First-principles data

W2MoSi6 [Fmmm, No. 69] | SevenNet-0 (machine-learned potential) | heat of formation -0.47 eV per atom
CoNiSi4 [R-3m, No. 166], (10-10) facet, film 5.4 angstroms in thickness | LDA | average DOS within approximately ±0.2 eV of the Fermi level 0.465 states/eV per atom